{"formula": "magnesium zinc selenide (MgZnSe2)", "sg": "P-42_1m", "case": "2 + 2 superlattice", "xc": "PBEsol", "hole mass (harmonic mean over directions) [m_e]": 0.533}
{"formula": "YNiPtB2C", "sg": "Cmme", "case": "1 + 1 superlattice", "xc": "MACE-MPA-0 (machine-learned potential)", "bulk modulus [GPa]": 181}
{"formula": "cubic perovskite PbSnO3", "sg": "Pm-3m", "xc": "LDA", "remark": "doubtful: it includes the strain energy of another functional's geometry", "formation energy [eV/atom]": -1.63}
{"formula": "RbKAgP", "sg": "Ama2", "xc": "HSE06", "remark": "doubtful: two programs disagree under PBEsol", "hole mass (harmonic mean over directions) [m_e]": 2.068}
{"formula": "InSb2Se", "case": "nanosheet, two layers, parallel, Sb over Sb", "xc": "HSE06+D3(BJ)", "computed band gap [eV]": 0.00}
{"formula": "Ni2TeS6", "sg": "P-31m", "xc": "PBEsol", "bulk modulus [GPa]": 63}
{"formula": "aluminum indium selenide (AlInSe2)", "sg": "P4/mmm", "case": "1 + 1 superlattice", "xc": "PBEsol", "density of states within about 0.4 eV of the Fermi level [states/eV per atom]": 0.439}
{"formula": "CsRbBr2Cl4", "sg": "P-3m1", "case": "3 + 3 superlattice", "xc": "r²SCAN", "formation energy [eV/atom]": -1.28}
{"formula": "Mn2SSe2", "case": "nanosheet", "xc": "PBEsol+DMFT", "largest lasting moment of a d shell in the paramagnet [μB]": 3.813, "largest instantaneous moment of a d shell [μB]": 3.955}
{"formula": "MoS2", "sg": "R-3m", "experiment": "MoS2 (P63/mmc): formation enthalpy -276.1 kJ/mol (single crystal, 298 K)", "xc": "r2SCAN-L", "remark": "doubtful: it includes the strain energy of another functional's geometry", "formation energy [eV/atom]": -0.71}
{"formula": "MnCr", "sg": "P4/mmm", "case": "3 + 3 superlattice", "xc": "PBEsol", "net magnetic moment [μB/atom]": 0.39}
{"formula": "Ni-Zn compound NiZn3", "sg": "I4/mmm", "xc": "HSE06", "density of states within about 0.4 eV of the Fermi level [states/eV per atom]": 0.217}
{"formula": "Mg2SnSiN4", "sg": "Cm", "case": "1 + 1 superlattice", "xc": "AK13", "mean electron effective mass [m_e]": 0.34}
{"formula": "CaTlSCl", "case": "nanosheet, two layers, parallel, Tl over Ca", "xc": "r2SCAN+rVV10", "binding energy of the two layers [J/m²]": 0.185}
{"formula": "Sc-Ni-Zn-Au compound Sc2Ni8ZnAu", "sg": "P-4m2", "case": "1 + 1 superlattice", "xc": "AM05", "density of states within about 0.4 eV of the Fermi level [states/eV per atom]": 0.916}
{"formula": "Zr-Pd-Zn compound ZrPd2Zn", "sg": "P6_3/mmc", "xc": "PET-OMAD-S (machine-learned potential)", "elastic constant C44 [GPa]": 31.32, "highest zone-centre vibration of the computed cell [cm⁻¹]": 219.8, "Poisson's ratio (Hill average)": 0.367, "longitudinal speed of sound in a polycrystal [km/s]": 4.642, "transverse speed of sound in a polycrystal [km/s]": 2.130, "elastic Debye temperature [K]": 280.1}
{"formula": "lead disulfide", "sg": "Pnnm", "xc": "G0W0+BSE", "median energy of the optical transitions [eV]": 3.924}
{"formula": "IrPtSi2", "sg": "Pmc21", "case": "1 + 1 superlattice", "xc": "HSE06", "computed band gap [eV]": 0.00}
{"formula": "Mo2RhCo", "sg": "Pmmn", "xc": "SevenNet-0 (machine-learned potential)", "elastic Debye temperature [K]": 230.2}
{"formula": "V-Pd compound V5Pd", "sg": "P4/mmm", "xc": "PBEsol", "formation energy [eV/atom]": -0.09}
{"formula": "strontium calcium fluoride (SrCaF4)", "sg": "P4/mmm", "case": "1 + 1 superlattice", "xc": "LDA", "volume [Å³/atom]": 13.8}
{"formula": "Fr2PtH2", "sg": "I4/mmm", "xc": "PBEsol", "volume [Å³/atom]": 25.9}
{"formula": "MgCoPtIn", "sg": "P4/mmm", "case": "2 + 2 superlattice", "xc": "PBEsol", "volume [Å³/atom]": 15.1}
{"formula": "Nb-Mn compound Nb5Mn", "sg": "Cmmm", "xc": "MS-PBEl", "density of states within about 0.4 eV of the Fermi level [states/eV per atom]": 0.993}